Ga₂Cu₄Ca in I4/mmm, (1 1 2) surface plane by r2SCAN → E_ad (intact N₂, r2SCAN) -0.27 eV
Mo₂W in Fmmm, (0 0 1) surface plane by r2SCAN → ΔE_O* (r2SCAN) -1.88 eV, ΔE_C* (r2SCAN) 1.33 eV, r²SCAN adsorption energy difference ΔE_C* − ΔE_O* 3.21 eV
Li5Bi in P-3m1 by r2SCAN → elastic shear modulus 24 GPa, modulus of elasticity in tension 53 GPa
BiPd in Cmc2₁ by r2SCAN → net magnetization 0.0 μ_B/atom